DFT results

O migration by the vacancy mechanism in HfO2 (polar orthorhombic, charge +2) was studied in CCSD(T) embedded in RPA+ (remark: not checked against measurements), where its migration barrier (one hop, over the shortest distance, 2.52 Å) equals 0.59 eV. Within r2SCAN, diffusion of interstitial K in silicon carbide (P63mc, no. 186) (4H, charge state +1) (remark: r2SCAN's barrier changed by -0.42 eV from the smaller supercell to the larger, so it may not be converged in the cell's size; At the highest saddle the closed shell isn't the lowest electronic state) is found to have a migration barrier (within the (0 0 1) plane) of 2.03 eV and a upper bound on the migration barrier (in all three dimensions) of 3.14 eV.